Simulation summary

[DFT (LDA)] SnTe (Pnma), two-dimensional (2D) nanosheet, 1 layer: E_vac − E_VBM = 4.40 eV
[rVV10] InGeTe3 (P-31m), two-dimensional (2D) nanosheet, 1 layer: E_vac − E_VBM = 5.37 eV